Computed values

Crystal & Space group & Theory & Remark & Calculated bandgap energy [eV] \\
\hline
hexagonal Ir6VNb & P-6m2, no. 187 & DFT-r2SCAN & - & 0.00 \\
monoclinic Nd4N2S3 & C2/m, no. 12 & DFT-HSE06 & 4f levels left out & 2.06 \\
K4LiCu3F12 & Im-3m & DFT-r2SCAN & - & 0.23 \\
KC6OF5·2H2O & C2/c & DFT-HSE06 & - & 3.74 \\
monoclinic Be2ZnNa2O4 & C2/m, no. 12 & DFT-HSE06 & - & 4.20 \\
monoclinic C6H6AgN3O4 & P2_1/c, no. 14 & DFT-HSE06 & - & 4.88 \\
monoclinic WVZn2O6 & P2_1/c, no. 14 & DFT-HSE06 & - & 1.12 \\
orthorhombic Rh2Ga4In12O15 & Pmn2_1, no. 31 & DFT-HSE06 & - & 2.39 \\
monoclinic ThCrSrN4 & P2_1/m, no. 11 & DFT-r2SCAN & - & 1.96 \\
Na2CaTeS4 & Imma & DFT-HSE06 & - & 1.14 \\
triclinic AlCsAs2O7 & P-1, no. 2 & DFT-HSE06 & - & 5.43 \\
BiCd2PaO6 & R3 & DFT-HSE06 & - & 3.65 \\